DFT results

We ran PBEsol on trigonal KScS₂ (space group P3̄m1, #164) and found that its effective mass of electrons is 0.77 m₀.
When trigonal Cs₂ScLuS₄ (space group P3̄m1, #164) is calculated with r2SCAN+D3(BJ)-ATM, the effective mass of electrons is 0.61 m₀.